Relaxed structures from a DFT study of these cases:
- atomic B on the Al-terminated NiAl(100) surface; 1.5 B atoms/nm²
- subsurface interstitial B under the Al-terminated NiAl(100) surface; 1.5 B atoms/nm²
- inward diffusion of B at the Al-terminated NiAl(100) surface; 1.5 B atoms/nm²
- outward diffusion of B at the Al-terminated NiAl(100) surface; 1.5 B atoms/nm²
- the transition state for diffusion of B into the Al-terminated NiAl(100) surface; 1.5 B atoms/nm²

They can include metastable forms, forms that only their symmetry keeps from distorting, and reference structures, such as a clean host or a free molecule. Many lattices were held, and may come from another functional. Learned potentials proposed many of the starting structures, and made any amorphous part.

A slab (40 Al, 1 B and 32 Ni atoms), relaxed in rev-vdW-DF2 with the first 24 atoms held:
73
Lattice="8.1419 0 0 0 8.1419 0 0 0 25" pbc="T T F"
Al 2.035 0 5.5
Al 6.106 0 5.5
Al 0 2.035 5.5
Al 4.071 2.035 5.5
Al 2.035 4.071 5.5
Al 6.106 4.071 5.5
Al 0 6.106 5.5
Al 4.071 6.106 5.5
Ni 0 0 6.939
Ni 4.071 0 6.939
Ni 2.035 2.035 6.939
Ni 6.106 2.035 6.939
Ni 0 4.071 6.939
Ni 4.071 4.071 6.939
Ni 2.035 6.106 6.939
Ni 6.106 6.106 6.939
Al 2.035 0 8.379
Al 6.106 0 8.379
Al 0 2.035 8.379
Al 4.071 2.035 8.379
Al 2.035 4.071 8.379
Al 6.106 4.071 8.379
Al 0 6.106 8.379
Al 4.071 6.106 8.379
Ni 0 0 9.846
Ni 4.071 0 9.827
Ni 2.032 2.032 9.836
Ni 6.11 2.032 9.836
Ni 0 4.071 9.827
Ni 4.071 4.071 9.845
Ni 2.032 6.11 9.836
Ni 6.11 6.11 9.836
Al 2.028 0 11.268
Al 6.114 0 11.268
Al 0 2.028 11.268
Al 4.071 2.03 11.255
Al 2.03 4.071 11.255
Al 6.112 4.071 11.255
Al 0 6.114 11.268
Al 4.071 6.112 11.255
Ni 4.071 4.071 12.645
Ni 4.071 0 12.66
Ni 2.036 2.036 12.694
Ni 6.106 2.036 12.694
Ni 0 4.071 12.66
Ni 2.036 6.106 12.694
Ni 6.106 6.106 12.694
Ni 0 0 12.752
Al 4.071 2.01 14.122
Al 2.011 4.071 14.122
Al 6.132 4.071 14.122
Al 4.072 6.131 14.122
Al 2.082 0 14.158
Al 6.06 0 14.158
Al 0 2.082 14.158
Al 0 6.06 14.158
Ni 0.001 0 15.412
Ni 4.071 4.071 15.47
Ni 2.068 2.068 15.589
Ni 6.075 2.067 15.59
Ni 2.068 6.075 15.589
Ni 6.075 6.074 15.59
Ni 4.072 0 15.826
Ni 0 4.071 15.826
Al 1.979 0 17.048
Al 6.164 0 17.048
Al 0.001 1.978 17.048
Al 4.071 2.104 16.996
Al 2.104 4.071 16.995
Al 6.038 4.071 16.996
Al 4.071 6.038 16.995
Al 0.001 6.163 17.048
B 0.001 0 17.789

A slab (40 Al, 1 B and 32 Ni atoms), relaxed in rev-vdW-DF2 with the first 24 atoms held:
73
Lattice="8.1419 0 0 0 8.1419 0 0 0 25" pbc="T T F"
Al 2.035 0 5.5
Al 6.106 0 5.5
Al 0 2.035 5.5
Al 4.071 2.035 5.5
Al 2.035 4.071 5.5
Al 6.106 4.071 5.5
Al 0 6.106 5.5
Al 4.071 6.106 5.5
Ni 0 0 6.939
Ni 4.071 0 6.939
Ni 2.035 2.035 6.939
Ni 6.106 2.035 6.939
Ni 0 4.071 6.939
Ni 4.071 4.071 6.939
Ni 2.035 6.106 6.939
Ni 6.106 6.106 6.939
Al 2.035 0 8.379
Al 6.106 0 8.379
Al 0 2.035 8.379
Al 4.071 2.035 8.379
Al 2.035 4.071 8.379
Al 6.106 4.071 8.379
Al 0 6.106 8.379
Al 4.071 6.106 8.379
Ni 4.078 0.005 9.83
Ni 2.004 2.024 9.838
Ni 6.099 2.039 9.842
Ni 4.058 4.077 9.837
Ni 8.132 4.064 9.845
Ni 2.05 6.1 9.846
Ni 6.136 6.119 9.841
Ni 0.007 8.138 9.827
Al 4.035 2.05 11.233
Al 6.083 4.09 11.248
Al 4.103 6.119 11.242
Al 6.13 0.007 11.264
Al 8.115 2.015 11.276
Al 2.007 4.062 11.256
Al 0.062 6.106 11.271
Al 2.035 8.111 11.263
Ni 4.067 0.079 12.634
Ni 4.031 4.054 12.64
Ni 1.988 1.946 12.682
Ni 6.039 2.037 12.659
Ni 8.062 4.06 12.676
Ni 6.254 6.154 12.674
Ni 2.117 6.11 12.791
Ni 0.049 8.106 12.75
Al 1.9 3.942 14.019
Al 4.277 6.246 13.97
Al 8.045 2.005 14.143
Al 6.043 4.057 14.087
Al 6.079 0.062 14.159
Al 3.985 2.03 14.178
Al 2.048 0.004 14.322
Al 0.125 6.113 14.299
B 2.417 5.856 14.927
Ni 3.937 4.29 15.353
Ni 6.152 6.081 15.524
Ni 5.959 2.069 15.637
Ni 7.91 3.96 15.599
Ni 8.019 0.112 15.716
Ni 1.843 2.194 15.692
Ni 3.789 0.413 16.088
Ni 1.827 6.871 16.533
Al 1.852 4.465 16.71
Al 4.046 6.247 16.797
Al 5.964 0.047 16.969
Al 5.95 4.162 17.022
Al 3.934 2.512 17.087
Al 7.89 2.16 17.17
Al 7.883 6.127 17.159
Al 1.871 0.731 17.668

A slab (40 Al, 1 B and 32 Ni atoms), relaxed in rev-vdW-DF2 with the first 24 atoms held:
73
Lattice="8.1419 0 0 0 8.1419 0 0 0 25" pbc="T T F"
Al 2.035 0 5.5
Al 6.106 0 5.5
Al 0 2.035 5.5
Al 4.071 2.035 5.5
Al 2.035 4.071 5.5
Al 6.106 4.071 5.5
Al 0 6.106 5.5
Al 4.071 6.106 5.5
Ni 0 0 6.939
Ni 4.071 0 6.939
Ni 2.035 2.035 6.939
Ni 6.106 2.035 6.939
Ni 0 4.071 6.939
Ni 4.071 4.071 6.939
Ni 2.035 6.106 6.939
Ni 6.106 6.106 6.939
Al 2.035 0 8.379
Al 6.106 0 8.379
Al 0 2.035 8.379
Al 4.071 2.035 8.379
Al 2.035 4.071 8.379
Al 6.106 4.071 8.379
Al 0 6.106 8.379
Al 4.071 6.106 8.379
Ni 4.078 0.005 9.845
Ni 8.139 0.007 9.816
Ni 2.041 2.045 9.838
Ni 6.115 2.035 9.838
Ni 4.073 4.063 9.835
Ni 8.132 4.065 9.842
Ni 2.028 6.11 9.84
Ni 6.102 6.098 9.83
Al 2.025 0.015 11.241
Al 4.067 6.095 11.249
Al 0.005 2.031 11.277
Al 4.096 2.041 11.268
Al 2.028 4.078 11.261
Al 6.097 4.055 11.283
Al 8.122 6.114 11.256
Al 6.123 8.136 11.258
Ni 2.023 6.13 12.65
Ni 2.086 2.054 12.684
Ni 4.075 4.072 12.695
Ni 8.104 4.082 12.678
Ni 6.066 6.107 12.706
Ni 4.093 8.135 12.655
Ni 8.129 8.137 12.705
Ni 6.12 1.978 12.775
Al 2.093 0.021 14.045
Al 0.052 2.058 14.118
Al 2 4.107 14.089
Al 8.086 6.114 14.109
Al 4.122 1.992 14.195
Al 6.08 4.051 14.184
Al 4.044 6.142 14.159
Al 6.074 8.058 14.199
Ni 3.982 4.107 15.541
Ni 1.942 6.108 15.501
Ni 6.28 1.836 15.586
Ni 2.081 2.155 15.577
Ni 8.101 4.099 15.61
Ni 0.315 0.124 15.668
Ni 5.954 6.058 15.795
B 6.664 7.991 16.453
Al 2.445 0.031 16.748
Al 8.092 6.208 16.89
Al 6.11 3.929 17.023
Al 1.959 4.167 17.015
Ni 4.845 8.115 17.003
Al 0.206 2.083 17.118
Al 4.046 2.206 17.051
Al 3.92 5.965 17.081
Al 6.229 1.386 18.318

A slab (40 Al, 1 B and 32 Ni atoms), relaxed in rev-vdW-DF2 with the first 24 atoms held:
73
Lattice="8.1419 0 0 0 8.1419 0 0 0 25" pbc="T T F"
Al 2.035 0 5.5
Al 6.106 0 5.5
Al 0 2.035 5.5
Al 4.071 2.035 5.5
Al 2.035 4.071 5.5
Al 6.106 4.071 5.5
Al 0 6.106 5.5
Al 4.071 6.106 5.5
Ni 0 0 6.939
Ni 4.071 0 6.939
Ni 2.035 2.035 6.939
Ni 6.106 2.035 6.939
Ni 0 4.071 6.939
Ni 4.071 4.071 6.939
Ni 2.035 6.106 6.939
Ni 6.106 6.106 6.939
Al 2.035 0 8.379
Al 6.106 0 8.379
Al 0 2.035 8.379
Al 4.071 2.035 8.379
Al 2.035 4.071 8.379
Al 6.106 4.071 8.379
Al 0 6.106 8.379
Al 4.071 6.106 8.379
Ni 0.022 0.002 9.796
Ni 4.001 0.021 9.822
Ni 6.109 2.058 9.796
Ni 6.129 6.036 9.821
Ni 2.013 2.053 9.877
Ni 0.017 4.049 9.878
Ni 4.077 4.104 9.873
Ni 2.07 6.113 9.873
Al 6.104 8.139 11.024
Al 1.918 0.02 11.309
Al 4.065 2.105 11.277
Al 6.125 3.953 11.31
Al 2.068 4.104 11.328
Al 0.071 6.102 11.279
Al 4.128 6.159 11.32
Al 8.099 1.994 11.351
Ni 3.867 0.178 12.653
Ni 6.286 5.901 12.654
Ni 2.021 2.084 12.761
Ni 0.048 4.055 12.76
Ni 4.134 4.153 12.786
Ni 2.124 6.167 12.786
Ni 6.008 1.732 12.856
Ni 7.837 8.047 12.857
B 5.701 7.736 13.012
Al 2.025 0.042 14.211
Al 2.043 4.078 14.213
Al 6.148 4.06 14.218
Al 4.313 6.347 14.226
Al 0.005 2.042 14.251
Al 4.056 2.05 14.317
Al 0.018 6.09 14.311
Al 6.293 0.19 14.881
Ni 2.206 6.109 15.55
Ni 4.074 4.242 15.551
Ni 2.027 2.016 15.754
Ni 8.118 4.065 15.757
Ni 6.006 2.307 15.87
Ni 0.276 8.04 15.859
Ni 6.308 6.353 16.239
Ni 4.342 0.201 16.271
Al 0.024 2.057 17.104
Al 2.078 4.117 17.091
Al 4.098 6.129 17.097
Al 4.017 2.332 17.236
Al 6.103 4.227 17.179
Al 0.293 6.056 17.231
Al 2.2 8.137 17.162
Al 6.371 0.234 17.566

A slab (40 Al, 1 B and 32 Ni atoms), relaxed in rev-vdW-DF2 with the first 24 atoms held:
73
Lattice="8.1419 0 0 0 8.1419 0 0 0 25" pbc="T T F"
Al 2.035 0 5.5
Al 6.106 0 5.5
Al 0 2.035 5.5
Al 4.071 2.035 5.5
Al 2.035 4.071 5.5
Al 6.106 4.071 5.5
Al 0 6.106 5.5
Al 4.071 6.106 5.5
Ni 0 0 6.939
Ni 4.071 0 6.939
Ni 2.035 2.035 6.939
Ni 6.106 2.035 6.939
Ni 0 4.071 6.939
Ni 4.071 4.071 6.939
Ni 2.035 6.106 6.939
Ni 6.106 6.106 6.939
Al 2.035 0 8.379
Al 6.106 0 8.379
Al 0 2.035 8.379
Al 4.071 2.035 8.379
Al 2.035 4.071 8.379
Al 6.106 4.071 8.379
Al 0 6.106 8.379
Al 4.071 6.106 8.379
Ni 4.084 0.014 9.847
Ni 2.021 2.047 9.836
Ni 6.092 2.021 9.848
Ni 8.119 4.048 9.828
Ni 4.06 4.083 9.836
Ni 2.06 6.131 9.829
Ni 6.118 6.092 9.837
Ni 0.012 8.131 9.836
Al 2.053 4.053 11.207
Al 8.124 6.124 11.209
Al 2.061 0.072 11.264
Al 8.113 1.965 11.265
Al 4.051 2.054 11.304
Al 6.036 4.043 11.265
Al 4.142 6.132 11.263
Al 6.125 8.122 11.304
Ni 1.98 2.087 12.746
Ni 4.018 4.124 12.747
Ni 6.157 6.051 12.746
Ni 0.053 8.09 12.747
Ni 4.12 0.05 12.757
Ni 6.054 1.984 12.758
Ni 7.871 3.8 12.782
B 1.018 5.087 12.786
Ni 2.304 6.375 12.773
Al 4.027 2.076 14.218
Al 6.147 8.098 14.218
Al 2.065 0.102 14.268
Al 8.109 1.93 14.271
Al 2.056 4.045 14.34
Al 6 4.038 14.271
Al 4.172 6.136 14.268
Al 8.116 6.127 14.338
Ni 4.122 0.05 15.69
Ni 6.052 1.98 15.693
Ni 8.06 3.989 15.722
Ni 2.115 6.186 15.718
Ni 1.969 2.091 15.813
Ni 4.011 4.134 15.811
Ni 6.162 6.04 15.812
Ni 0.063 8.082 15.809
Al 2.104 0.031 17.136
Al 8.07 2 17.135
Al 4.047 2.055 17.091
Al 6.071 3.999 17.135
Al 1.963 4.142 17.139
Al 0.071 6.035 17.138
Al 4.102 6.175 17.136
Al 6.126 8.117 17.091

A slab (40 Al, 1 B and 32 Ni atoms), relaxed in rev-vdW-DF2 with the first 24 atoms held:
73
Lattice="8.1419 0 0 0 8.1419 0 0 0 25" pbc="T T F"
Al 2.035 0 5.5
Al 6.106 0 5.5
Al 0 2.035 5.5
Al 4.071 2.035 5.5
Al 2.035 4.071 5.5
Al 6.106 4.071 5.5
Al 0 6.106 5.5
Al 4.071 6.106 5.5
Ni 0 0 6.939
Ni 4.071 0 6.939
Ni 2.035 2.035 6.939
Ni 6.106 2.035 6.939
Ni 0 4.071 6.939
Ni 4.071 4.071 6.939
Ni 2.035 6.106 6.939
Ni 6.106 6.106 6.939
Al 2.035 0 8.379
Al 6.106 0 8.379
Al 0 2.035 8.379
Al 4.071 2.035 8.379
Al 2.035 4.071 8.379
Al 6.106 4.071 8.379
Al 0 6.106 8.379
Al 4.071 6.106 8.379
Ni 4.058 0.007 9.837
Ni 2.05 2.029 9.844
Ni 6.135 2.049 9.839
Ni 0.007 4.068 9.828
Ni 4.078 4.077 9.831
Ni 2.004 6.094 9.838
Ni 6.099 6.11 9.842
Ni 8.132 8.135 9.844
Al 6.083 0.021 11.246
Al 4.103 2.048 11.242
Al 4.034 6.122 11.232
Al 0.061 2.035 11.27
Al 2.034 4.039 11.263
Al 6.129 4.079 11.265
Al 8.115 6.087 11.276
Al 2.007 8.133 11.255
Ni 4.067 4.15 12.634
Ni 4.032 8.128 12.639
Ni 6.252 2.085 12.675
Ni 0.047 4.036 12.75
Ni 1.987 6.016 12.681
Ni 6.039 6.11 12.656
Ni 8.062 8.132 12.674
Ni 2.118 2.038 12.79
Al 4.277 2.177 13.977
Al 1.899 8.011 14.015
Al 8.043 6.08 14.141
Al 6.044 8.132 14.087
Al 6.076 4.136 14.163
Al 3.988 6.106 14.17
Al 0.121 2.039 14.293
Al 2.047 4.071 14.319
B 2.41 1.782 14.922
Ni 3.934 0.218 15.35
Ni 6.154 2.016 15.527
Ni 5.961 6.142 15.639
Ni 7.914 8.031 15.603
Ni 8.023 4.183 15.706
Ni 1.848 6.257 15.683
Ni 3.812 4.47 16.058
Ni 1.838 2.803 16.53
Al 1.857 0.391 16.707
Al 4.052 2.169 16.805
Al 5.948 0.089 17.017
Al 5.976 4.121 16.978
Al 7.894 2.054 17.148
Al 3.938 6.569 17.079
Al 7.899 6.226 17.166
Al 1.891 4.802 17.667

A slab (40 Al, 1 B and 32 Ni atoms), relaxed in rev-vdW-DF2 with the first 24 atoms held:
73
Lattice="8.1419 0 0 0 8.1419 0 0 0 25" pbc="T T F"
Al 2.035 0 5.5
Al 6.106 0 5.5
Al 0 2.035 5.5
Al 4.071 2.035 5.5
Al 2.035 4.071 5.5
Al 6.106 4.071 5.5
Al 0 6.106 5.5
Al 4.071 6.106 5.5
Ni 0 0 6.939
Ni 4.071 0 6.939
Ni 2.035 2.035 6.939
Ni 6.106 2.035 6.939
Ni 0 4.071 6.939
Ni 4.071 4.071 6.939
Ni 2.035 6.106 6.939
Ni 6.106 6.106 6.939
Al 2.035 0 8.379
Al 6.106 0 8.379
Al 0 2.035 8.379
Al 4.071 2.035 8.379
Al 2.035 4.071 8.379
Al 6.106 4.071 8.379
Al 0 6.106 8.379
Al 4.071 6.106 8.379
Ni 8.139 0.011 9.839
Ni 2.035 2.037 9.84
Ni 6.108 2.034 9.825
Ni 4.074 4.061 9.827
Ni 8.133 4.078 9.84
Ni 2.034 6.105 9.827
Ni 6.104 6.101 9.845
Ni 4.079 8.137 9.838
Al 6.107 0 11.27
Al 4.082 2.019 11.256
Al 8.132 2.059 11.262
Al 2.027 4.079 11.256
Al 6.102 4.059 11.276
Al -0.001 6.117 11.266
Al 4.065 6.09 11.261
Al 2.045 8.136 11.253
Ni 0.016 0.048 12.662
Ni 6.104 2.047 12.74
Ni 2.039 2.063 12.67
Ni 4.042 4.024 12.689
Ni 0.006 4.089 12.719
Ni 2.041 6.085 12.686
Ni 6.089 6.074 12.684
Ni 4.075 8.125 12.705
Al 2.02 0.041 14.091
Al 6.153 0.001 14.11
Al 4.043 2.007 14.146
Al 4.055 6.003 14.115
Al 0 6.169 14.102
Al 0.04 2.083 14.159
Al 2.069 4.048 14.231
Al 6.051 4.052 14.195
Ni 8.111 4.21 15.531
Ni 4.139 8.014 15.454
Ni 8.13 0.099 15.616
Ni 6.108 6.127 15.58
Ni 1.998 6.25 15.603
Ni 6.143 2.009 15.672
Ni 4.133 3.705 15.934
B 4.083 1.672 16.392
Al 2.168 0.169 16.859
Al 0.299 2.153 16.941
Al 4.081 6.026 16.892
Al 8.129 6.256 16.973
Al 6.297 4.195 17.145
Al 1.925 4.32 17.056
Al 6.071 8.132 17.086
Ni 2.747 2.257 17.65
Al 5.157 2.201 18.29

A slab (40 Al, 1 B and 32 Ni atoms), relaxed in rev-vdW-DF2 with the first 24 atoms held:
73
Lattice="8.1419 0 0 0 8.1419 0 0 0 25" pbc="T T F"
Al 2.035 0 5.5
Al 6.106 0 5.5
Al 0 2.035 5.5
Al 4.071 2.035 5.5
Al 2.035 4.071 5.5
Al 6.106 4.071 5.5
Al 0 6.106 5.5
Al 4.071 6.106 5.5
Ni 0 0 6.939
Ni 4.071 0 6.939
Ni 2.035 2.035 6.939
Ni 6.106 2.035 6.939
Ni 0 4.071 6.939
Ni 4.071 4.071 6.939
Ni 2.035 6.106 6.939
Ni 6.106 6.106 6.939
Al 2.035 0 8.379
Al 6.106 0 8.379
Al 0 2.035 8.379
Al 4.071 2.035 8.379
Al 2.035 4.071 8.379
Al 6.106 4.071 8.379
Al 0 6.106 8.379
Al 4.071 6.106 8.379
Ni 8.104 0.004 9.837
Ni 2.031 2.039 9.81
Ni 6.11 1.997 9.837
Ni 0.004 4.066 9.81
Ni 4.067 4.11 9.837
Ni 2.075 6.103 9.837
Ni 6.094 6.12 9.876
Ni 4.084 8.13 9.876
Al 0.002 2.037 11.25
Al 4.072 2.077 11.212
Al 6.104 4.031 11.211
Al 2.033 4.068 11.248
Al 0.041 6.108 11.21
Al 1.996 8.14 11.212
Al 4.1 6.136 11.373
Al 6.079 8.114 11.372
Ni 6.31 5.907 12.65
Ni 0.055 0.032 12.661
Ni 3.871 0.203 12.652
Ni 2.019 2.051 12.672
Ni 6.138 2.092 12.66
Ni 4.035 4.02 12.661
Ni 0.015 4.055 12.672
Ni 1.98 6.072 12.658
B 5.085 7.12 13.474
Al 0.083 2.12 14.216
Al 4.091 2.107 14.19
Al 1.947 3.986 14.218
Al 6.08 4.005 14.189
Al 0.068 6.129 14.192
Al 1.968 8.118 14.189
Al 6.435 0.333 14.306
Al 3.73 5.777 14.316
Ni 5.982 6.23 15.195
Ni 4.192 8.024 15.199
Ni 2.144 1.921 15.692
Ni 8.023 4.182 15.694
Ni 0.13 0.09 15.878
Ni 6.196 2.167 15.879
Ni 3.964 3.942 15.888
Ni 1.9 6.005 15.895
Al 4.117 6.156 17.002
Al 6.058 8.097 16.997
Al 4.132 1.827 17.066
Al 0.087 2.123 17.118
Al 1.931 3.968 17.125
Al 6.033 4.279 17.063
Al 7.925 6.171 17.068
Al 2.241 8.077 17.064

A slab (40 Al, 1 B and 32 Ni atoms), relaxed in rev-vdW-DF2 with the first 24 atoms held:
73
Lattice="8.1419 0 0 0 8.1419 0 0 0 25" pbc="T T F"
Al 2.035 0 5.5
Al 6.106 0 5.5
Al 0 2.035 5.5
Al 4.071 2.035 5.5
Al 2.035 4.071 5.5
Al 6.106 4.071 5.5
Al 0 6.106 5.5
Al 4.071 6.106 5.5
Ni 0 0 6.939
Ni 4.071 0 6.939
Ni 2.035 2.035 6.939
Ni 6.106 2.035 6.939
Ni 0 4.071 6.939
Ni 4.071 4.071 6.939
Ni 2.035 6.106 6.939
Ni 6.106 6.106 6.939
Al 2.035 0 8.379
Al 6.106 0 8.379
Al 0 2.035 8.379
Al 4.071 2.035 8.379
Al 2.035 4.071 8.379
Al 6.106 4.071 8.379
Al 0 6.106 8.379
Al 4.071 6.106 8.379
Ni 0.005 0.007 9.83
Ni 2.039 2.028 9.842
Ni 6.119 2.065 9.84
Ni 4.063 4.062 9.845
Ni 8.139 4.079 9.827
Ni 2.024 6.075 9.839
Ni 6.1 6.122 9.845
Ni 4.077 8.128 9.836
Al 6.118 0.034 11.241
Al 4.09 2.012 11.247
Al 2.049 8.105 11.232
Al 0.008 2.06 11.265
Al 2.015 4.044 11.277
Al 6.105 4.133 11.27
Al 4.061 6.079 11.256
Al 8.109 6.107 11.263
Ni 0.077 8.139 12.635
Ni 4.054 8.103 12.639
Ni 2.037 1.967 12.658
Ni 6.153 2.184 12.674
Ni 4.061 3.992 12.674
Ni 1.944 6.059 12.683
Ni 8.104 4.121 12.751
Ni 6.108 6.189 12.791
Al 6.242 0.207 13.969
Al 3.939 5.971 14.019
Al 4.057 1.975 14.087
Al 2.007 3.973 14.141
Al 0.064 2.007 14.16
Al 2.03 8.058 14.178
Al 6.109 4.194 14.295
Al 0 6.122 14.322
B 5.852 6.487 14.926
Ni 4.287 8.009 15.351
Ni 6.08 2.081 15.524
Ni 2.071 1.892 15.639
Ni 3.957 3.839 15.606
Ni 0.109 3.95 15.706
Ni 2.186 5.916 15.688
Ni 0.412 7.87 16.083
Ni 6.874 5.902 16.53
Al 4.463 5.924 16.709
Al 6.246 8.12 16.795
Al 0.046 1.901 16.969
Al 4.161 1.879 17.024
Al 2.513 8.005 17.089
Al 2.153 3.825 17.174
Al 6.126 3.816 17.153
Al 0.732 5.955 17.675
